Calculated properties

[r2SCAN with spin–orbit coupling] Ag1 Cs2 S4 V1 [Fddd]: r²SCAN energy gap with spin-orbit interaction = 1.62 eV
[DFT-r2SCAN] As1 O8 S2 Tl1 [R3̄]: formation enthalpy = -1.27 eV atom⁻¹
[DFT-r2SCAN] Ag1 Pd2 Pt1 [Cmmm]: 450 nm reflectance = 60 %, 550 nm reflectance = 65 %, 633 nm reflectance = 70 %, 650 nm reflectance = 71 %
[DFT-r2SCAN] TiPd4Zn2In [P4/mmm]: DOS at the Fermi level = 0.51 per eV per atom
[DFT-HSE06] CuAg3Au4 [I4/mmm]: calculated band gap = 0.00 eV
[r2SCAN+U shifted to the HSE06 gap] Ca1 Co3 O12 Si4 [P1]: refractive index at 589 nm in a direction 45° from the a axis = 1.74, 589 nm refractive index along an indicatrix axis inclined at 45° to b = 1.75, RI at 589 nm (other vibration direction at 45° to the a-axis) = 1.78
[r2SCAN+rVV10] Cu1 Se3 Te1 [P1̄]: average Bader volume of Cu = 13.8 Å^3, average Bader volume of Te = 30.5 Å^3, average Bader volume of Se = 29.6 Å^3
[DFT-r2SCAN] F6 K4 O2 [P1̄]: m_e* along a = 7.5 m_0, electron effective mass m_e* at 3° from c = 36 m_0